Computed values

Task: estimate the r2SCAN meta-GGA result for a (010) slab of Ni7PdSi8 in #2 (Si-terminated, with Ni and Ni beneath and, on the other side, Ni-terminated, with Si, Si, Ni, Si and Pd beneath).
Answer: average surface energy 1.84 J m-2 and isotropic part of the mean tensile surface stress 2.1 N/m

Q: What does r²SCAN with HSE06 band edges give for N on O's site in CaMgGe2O6 in C2/c (site 8f at 0.14 0.03 0.01, in the growth that favours it most)?
A: The formation energy ΔEf with the Fermi level at the center of the bandgap is 2.30 eV.

Task: estimate the HSE06 hybrid DFT result for a (021) slab of PtSnSe in #29 (terminated by a half layer of Se, with Pt beneath, from the bulk band edges).
Answer: ionization energy 5.5 eV

Task: estimate the HSE06 hybrid DFT result for Si on In's site next to a vacancy of In in zinc-blende InP in F-43m (remark: Si_In–v_In(+1) can rearrange into a lower defect; the host may rearrange around Si_In–v_In(+1); Si_In–v_In can rearrange into a lower defect; shallow levels aren't counted).
Answer: max. stable charge state 1 e

Q: What does r²SCAN with HSE06 band edges give for the Al_Sc defect in scandium(III) sulfide (Sc2S3) in #12 (site 2a at 0 0 0, in the growth that favours it most)?
A: The ΔEf(q = +2) with the Fermi energy at the VBM is 1.07 eV and the ΔEf(q = 0) with the Fermi energy at the VBM is 0.38 eV.

Q: What does HSE06 hybrid DFT give for a vacancy of N next to a vacancy of Si in Si2N2O in Cmc21 (remark: v_N–v_Si can rearrange into a lower defect; shallow levels aren't counted)?
A: The max. stable charge state is 2 e.

Task: estimate the HSE06 hybrid DFT result for the La_Ca defect in CaAcAgTe3 in #11.
Answer: donor level (+/0) above Ev 1.45 eV and donor level (+/0) below Ec 0.03 eV

Task: estimate the HSE06 hybrid DFT result for a (100) slab of Ba4TiP4 in #218 (terminated by 2 Ba, with 2 P (out of Ba4P2), Ti, Ba4P2, 2 Ba, 2 P, 4 P, 2 Ba, 3 Ti, 2 Ba and 6 P beneath, from the bulk band edges).
Answer: ionization energy 2.6 eV

Q: What does r²SCAN+rVV10 give for CaZnPI in #166?
A: The E_exfol is 13.8 meV/Å², the E_exfoliation is 25 meV atom⁻¹, the E_exf (lower-energy stacking) is 14.1 meV/Å² and the monolayer E_vac − E_VBM is 5.82 eV.

Q: What does r2SCAN meta-GGA give for a (010) slab of Hf6C5N in #12 (Hf2CN-terminated, with Hf2C2 beneath and, on the other side, Hf2C2-terminated, with Hf2C2 beneath)?
A: The average surface energy is 3.68 J m-2 and the isotropic part of the mean tensile surface stress is 1.1 N/m.

Q: What does r²SCAN+rVV10 with HSE06 band edges give for the V_S defect in 2H-gallium(II) sulfide?
A: The emission linewidth at 300 K for hole capture by the -1 charge state is 0.36 eV.

Q: What does r²SCAN with HSE06 band edges give for the Mg_Cu defect in Cu2MgSiS4 in #121?
A: The no. of unpaired electrons for defect charge +1 is 0.00, the no. of unpaired electrons for defect charge 0 is 1 and the no. of unpaired electrons for defect charge -1 is 0.00.